We ran LAK on r2SCAN geometries on an O atom (bonded to 2 In and 1 Ga; 3.28 Å from the defect) at interstitial H (charge +1; as a hydroxyl; nearest metals Ga at 2.5 Å, Zn at 2.5 Å, Zn at 2.5 Å, Zn at 2.6 Å and Ga at 3.0 Å) in non-crystalline InGaZnO4 (remark: such values missed their lab check; a learned potential made the glass) and found that its C_Q(¹⁷O) is 4.55 MHz.